{"compound": "calcium fluoride", "space_group": "Fm-3m, No. 225", "system": "Ca vacancy defect, energetically preferred configuration in each charge state", "method": "HSEsol", "remark": "not checked against measurements", "relaxation volume (charge -2, Fermi level at the valence band top) [Å³]": 17.2, "relaxation volume (charge -2, Fermi level at the conduction band bottom) [Å³]": -4.9, "slope of the formation energy with tensile biaxial strain in the (001) plane (charge -2, Fermi level at the valence band top) [meV/%]": -141, "slope of the formation energy with tensile strain under uniaxial stress along [110] (charge -2, Fermi level at the valence band top) [meV/%]": -38}
{"compound": "quartz-type germanium dioxide", "system": "Ge vacancy defect, energetically preferred configuration in each charge state", "method": "r²SCAN", "remark": "depends on the cell's size; not checked against measurements", "relaxation volume (charge 0) [Å³]": -4.9, "slope of the formation energy with tensile biaxial strain in the (001) plane (charge 0) [meV/%]": -94, "slope of the formation energy with tensile strain under uniaxial stress along [100] (charge 0, minimum over orientations) [meV/%]": -80, "slope of the formation energy with tensile strain under uniaxial stress along [100] (charge 0, maximum over orientations) [meV/%]": 18}
{"compound": "ordered Hf0.5Zr0.5O2", "space_group": "Pc, No. 7", "system": "Fe in an interstitial position, alloy with ordered site occupancies, in the most stable geometry found along its diffusion pathway", "method": "r²SCAN", "remark": "a rival form or path lies close; not checked against measurements", "relaxation volume (charge 0) [Å³]": 10.5}
{"compound": "theta-copper dialuminide", "system": "Sn-on-Cu substitution", "method": "RPBE", "remark": "not checked against measurements", "relaxation volume [Å³]": 20.5, "slope of the formation energy with tensile biaxial strain in the (001) plane [meV/%]": -108, "slope of the formation energy with tensile strain under uniaxial stress along [100] [meV/%]": -35}
{"compound": "diamond cubic Si", "space_group": "Fd-3m", "system": "interstitial B, in its lowest form at each charge", "method": "HSE", "relaxation volume (charge +1, Fermi level at the valence band top) [Å³]": -3.2, "relaxation volume (charge +1, Fermi level at the conduction band bottom) [Å³]": -6.1, "slope of the formation energy with tensile biaxial strain in the (001) plane (charge +1, Fermi level at the valence band top) [meV/%]": 25, "slope of the formation energy with tensile strain under uniaxial stress along [110] (charge +1, Fermi level at the valence band top, minimum over orientations) [meV/%]": 2, "slope of the formation energy with tensile strain under uniaxial stress along [110] (charge +1, Fermi level at the valence band top, maximum over orientations) [meV/%]": 21}
{"compound": "alpha-alumina", "space_group": "R-3c, No. 167", "system": "N-H pair (N_O–H_i), energetically preferred configuration in each charge state", "method": "HSE", "remark": "the pair may not be bound; not checked against measurements", "relaxation volume (charge -2, Fermi level at the valence band top) [Å³]": 9.3, "relaxation volume (charge -2, Fermi level at the conduction band bottom) [Å³]": -7.2, "slope of the formation energy with tensile biaxial strain in the (001) plane (charge -2, Fermi level at the valence band top) [meV/%]": -561, "slope of the formation energy with tensile strain under uniaxial stress along [100] (charge -2, Fermi level at the valence band top, minimum over orientations) [meV/%]": -218, "slope of the formation energy with tensile strain under uniaxial stress along [100] (charge -2, Fermi level at the valence band top, maximum over orientations) [meV/%]": -174}
{"compound": "indium phosphide", "space_group": "F-43m, No. 216", "system": "In-site B at the (111) ISF, charge state 0", "method": "r2SCAN (VASP)", "relaxation volume (far from the fault) [Å³]": -37.8}
{"compound": "m-hafnium oxide", "system": "Cr in an interstitial position, most stable configuration on the diffusion path", "method": "r²SCAN", "remark": "a rival form or path lies close; not checked against measurements", "relaxation volume (charge +3, Fermi level at the valence band top) [Å³]": 6.5, "relaxation volume (charge +3, Fermi level at the conduction band bottom) [Å³]": 9.1}
{"compound": "zinc blende gallium phosphide", "system": "P vacancy defect, energetically preferred configuration in each charge state", "method": "r²SCAN", "remark": "not checked against measurements", "relaxation volume (charge +3, Fermi level at the valence band top) [Å³]": 21.5, "relaxation volume (charge +3, Fermi level at the conduction band bottom) [Å³]": 12.3, "slope of the formation energy with tensile biaxial strain in the (001) plane (charge +3, Fermi level at the valence band top) [meV/%]": -135, "slope of the formation energy with tensile strain under uniaxial stress along [110] (charge +3, Fermi level at the valence band top) [meV/%]": -66}
{"compound": "Al3Sc", "space_group": "Pm-3m", "system": "S migration by the interstitial mechanism, at the highest saddle for diffusion in three dimensions, S next to 3 Al and 2 Sc", "method": "r²SCAN", "remark": "rough, from a coarse k-mesh", "relaxation volume [Å³]": 30.8}
{"compound": "wurtzite AlN", "space_group": "P63mc", "system": "N on Al's site, in its lowest form at each charge", "method": "HSE", "remark": "not checked against measurements", "relaxation volume (charge +1, Fermi level at the valence band top) [Å³]": -5.9, "relaxation volume (charge +1, Fermi level at the conduction band bottom) [Å³]": 1.1, "slope of the formation energy with tensile biaxial strain in the (001) plane (charge +1, Fermi level at the valence band top) [meV/%]": 142, "slope of the formation energy with tensile strain under uniaxial stress along [100] (charge +1, Fermi level at the valence band top, minimum over orientations) [meV/%]": 4, "slope of the formation energy with tensile strain under uniaxial stress along [100] (charge +1, Fermi level at the valence band top, maximum over orientations) [meV/%]": 142}
{"compound": "tungsten", "space_group": "Im-3m, No. 229", "system": "substitutional Sb", "method": "r²SCAN", "relaxation volume (216-site supercell) [Å³]": 3.4, "distance from the defect atom to the nearest W atom [Å]": 2.80, "Bader charge of the Sb defect atom [e]": -0.35}
{"compound": "IGZO", "space_group": "P2/m, No. 10", "system": "Cr-on-Ga substitution, ordered cation distribution, stable (not metastable) configuration for each charge state", "method": "DD-r2SCAN", "remark": "not checked against measurements", "relaxation volume (charge +2, Fermi level at the valence band top) [Å³]": 4.4, "relaxation volume (charge +2, Fermi level at the conduction band bottom) [Å³]": 11.8}
{"compound": "wurtzite GaN", "space_group": "P63mc", "system": "Sr on Ga's site, in its lowest form at each charge", "method": "r²SCAN", "remark": "not checked against measurements", "relaxation volume (charge +1, Fermi level at the valence band top) [Å³]": 15.9, "relaxation volume (charge +1, Fermi level at the conduction band bottom) [Å³]": 21.6, "slope of the formation energy with tensile biaxial strain in the (001) plane (charge +1, Fermi level at the valence band top) [meV/%]": -348, "slope of the formation energy with tensile strain under uniaxial stress along [100] (charge +1, Fermi level at the valence band top, minimum over orientations) [meV/%]": -118, "slope of the formation energy with tensile strain under uniaxial stress along [100] (charge +1, Fermi level at the valence band top, maximum over orientations) [meV/%]": -118}
{"compound": "diamond (carbon)", "system": "substitutional Re, energetically preferred configuration in each charge state", "method": "r²SCAN", "relaxation volume (charge 0) [Å³]": 14.8, "slope of the formation energy with tensile biaxial strain in the (001) plane (charge 0, minimum over orientations) [meV/%]": -769, "slope of the formation energy with tensile biaxial strain in the (001) plane (charge 0, maximum over orientations) [meV/%]": -689, "slope of the formation energy with tensile strain under uniaxial stress along [110] (charge 0, minimum over orientations) [meV/%]": -379, "slope of the formation energy with tensile strain under uniaxial stress along [110] (charge 0, maximum over orientations) [meV/%]": -340}
{"compound": "osbornite (titanium nitride)", "system": "Co-on-Ti substitution", "method": "RPBE", "remark": "not checked against measurements", "relaxation volume [Å³]": -0.7, "local moment on the solute [μB]": 1.9, "change in the total moment from the defect [μB]": 2.4, "slope of the formation energy with tensile biaxial strain in the (001) plane [meV/%]": 17, "slope of the formation energy with tensile strain under uniaxial stress along [100] [meV/%]": 7}
{"compound": "B4 zinc oxide", "system": "N in an interstitial position, energetically preferred configuration in each charge state", "method": "HSE", "remark": "not checked against measurements", "relaxation volume (charge +1, Fermi level at the valence band top) [Å³]": 15.1, "relaxation volume (charge +1, Fermi level at the conduction band bottom) [Å³]": 17.7, "slope of the formation energy with tensile biaxial strain in the (001) plane (charge +1, Fermi level at the valence band top) [meV/%]": -162, "slope of the formation energy with tensile strain under uniaxial stress along [100] (charge +1, Fermi level at the valence band top, minimum over orientations) [meV/%]": -54, "slope of the formation energy with tensile strain under uniaxial stress along [100] (charge +1, Fermi level at the valence band top, maximum over orientations) [meV/%]": -29}
{"compound": "low quartz (silica)", "system": "B-F pair (B_Si–F_i), energetically preferred configuration in each charge state", "method": "r²SCAN", "remark": "not checked against measurements", "relaxation volume (charge -1, Fermi level at the valence band top) [Å³]": 6.1, "relaxation volume (charge -1, Fermi level at the conduction band bottom) [Å³]": -8.8}
{"compound": "rhodium", "space_group": "Fm-3m, No. 225", "system": "H in an interstitial position, most stable configuration on the diffusion path", "method": "RPBE", "remark": "the same calculation in PBEsol missed its lab check", "relaxation volume [Å³]": 2.5}
{"compound": "4H-silicon carbide", "space_group": "P6_3mc, No. 186", "system": "B-vacancy pair (B_Si–Vac_Si), most stable configuration on the diffusion path", "method": "GGA-PBEsol", "remark": "a rival form or path lies close; the pair may not be bound; not checked against measurements", "relaxation volume (charge -2, Fermi level at the valence band top) [Å³]": -4.2, "relaxation volume (charge -2, Fermi level at the conduction band bottom) [Å³]": -4.6}
{"compound": "Al", "space_group": "Fm-3m", "system": "Cd on Al's site", "method": "RPBE", "remark": "the same calculation in PBEsol missed its lab check", "relaxation volume [Å³]": 7.8, "slope of the formation energy with tensile biaxial strain in the (111) plane [meV/%]": -40, "slope of the formation energy with tensile strain under uniaxial stress along [100] [meV/%]": -11}
{"compound": "monoclinic ZrO2", "space_group": "P21/c", "system": "As on Zr's site, in its lowest form at each charge", "method": "DD-r2SCAN", "remark": "not checked against measurements", "relaxation volume (charge +1, Fermi level at the valence band top) [Å³]": -4.1, "relaxation volume (charge +1, Fermi level at the conduction band bottom) [Å³]": -3.8, "slope of the formation energy with tensile biaxial strain in the (001) plane (charge +1, Fermi level at the valence band top) [meV/%]": 271, "slope of the formation energy with tensile strain under uniaxial stress along [100] (charge +1, Fermi level at the valence band top) [meV/%]": 65}
{"compound": "ZrSi2", "space_group": "Cmcm", "system": "interstitial Zr, in an open site, not as a dumbbell, lowest such form found", "method": "r²SCAN", "relaxation volume (96-site supercell) [Å³]": 35.2, "Bader charge of the interstitial Zr atom [e]": 0.77}
{"compound": "β-Si3N4", "space_group": "P63/m", "system": "interstitial H next to interstitial H, in its lowest form at each charge", "method": "r²SCAN", "remark": "the pair may not be bound; not checked against measurements", "relaxation volume (charge +2, Fermi level at the valence band top) [Å³]": 4.7, "relaxation volume (charge +2, Fermi level at the conduction band bottom) [Å³]": 9.3, "slope of the formation energy with tensile biaxial strain in the (001) plane (charge +2, Fermi level at the valence band top) [meV/%]": -163, "slope of the formation energy with tensile strain under uniaxial stress along [100] (charge +2, Fermi level at the valence band top) [meV/%]": -47}
{"compound": "zinc-blende SiGe", "space_group": "F-43m", "system": "interstitial N, an ordered alloy, in the lowest form on its migration path", "method": "r²SCAN", "remark": "not checked against measurements", "relaxation volume (charge -1, Fermi level at the valence band top) [Å³]": 7.1, "relaxation volume (charge -1, Fermi level at the conduction band bottom) [Å³]": 9.9}
{"compound": "titanium disilicide", "space_group": "Fddd, No. 70", "system": "Ta-on-Si substitution, a < b < c axis setting", "method": "r²SCAN", "relaxation volume (192-site supercell) [Å³]": 8.6, "distance from the defect atom to the nearest Ti atom [Å]": 2.63, "displacement of the Ta defect atom from the center of its site [Å]": 0.17, "Bader charge of the Ta defect atom [e]": 0.40}
{"compound": "Ti2AlC", "space_group": "P6_3/mmc, No. 194", "system": "H in an interstitial position, alternative low-energy position, H with 3 Ti, 3 Al and 1 C neighbors, 2.07 Å from the closest Ti site of the perfect crystal", "method": "r²SCAN", "remark": "rough, from a coarse k-mesh", "relaxation volume [Å³]": -1.7}
{"compound": "bcc niobium", "system": "N in an interstitial position, most stable configuration on the diffusion path", "method": "RPBE", "remark": "the same calculation in PBEsol missed its lab check", "relaxation volume [Å³]": 7.6}
{"compound": "anatase (titanium dioxide)", "system": "Zn-on-Ti substitution, energetically preferred configuration in each charge state", "method": "DD-r2SCAN", "remark": "not checked against measurements", "relaxation volume (charge -2, Fermi level at the valence band top) [Å³]": 4.3, "relaxation volume (charge -2, Fermi level at the conduction band bottom) [Å³]": 4.8, "slope of the formation energy with tensile biaxial strain in the (001) plane (charge -2, Fermi level at the valence band top) [meV/%]": -143, "slope of the formation energy with tensile strain under uniaxial stress along [100] (charge -2, Fermi level at the valence band top) [meV/%]": -57}
{"compound": "Ni3Si", "space_group": "Pm-3m", "system": "Ni vacancy", "method": "r²SCAN", "relaxation volume (128-site supercell) [Å³]": -3.3}
{"compound": "GaAs", "space_group": "F-43m", "system": "P on As's site at the extrinsic stacking fault on (111), charge 0", "method": "r2SCAN (VASP)", "relaxation volume (far from the fault) [Å³]": -5.0}
{"compound": "disilicon dinitride oxide", "space_group": "Cmc2_1, No. 36", "system": "Zn-on-Si substitution, energetically preferred configuration in each charge state", "method": "HSEsol", "remark": "not checked against measurements", "relaxation volume (charge -2, Fermi level at the valence band top) [Å³]": 14.4, "relaxation volume (charge -2, Fermi level at the conduction band bottom) [Å³]": -4.5, "slope of the formation energy with tensile biaxial strain in the (001) plane (charge -2, Fermi level at the valence band top) [meV/%]": -224, "slope of the formation energy with tensile strain under uniaxial stress along [100] (charge -2, Fermi level at the valence band top) [meV/%]": -123}